Within DFT (PBEsol), the (110) surface of Pt5Ag4 (I4/mmm) (12.0 Å film) is found to have a work function φ of 5.08 eV.